Au2InSn7 [P1, triclinic] by HSE06 (remark: doubtful) -> E_mix (ref. AuSn4 and AuIn4, both Ccce) -6.363 meV/atom
Au2In5Sn3 [P1] by PBEsol+D3(BJ) (remark: doubtful: it includes the strain energy of another functional's geometry) -> E_mix (ref. AuSn4 and AuIn4, both Ccce) -13.61 meV/atom